Calculated properties

## a free-standing (100) film of 2 cation layers cut from monoclinic (P21/c) ZrO2, bare
r2SCAN+rVV10 results
remark: the same calculation in HSE06 missed its lab check; the k-mesh can miss a band edge
ionisation energy (from the bulk band edge, mean of both faces): 7.49 eV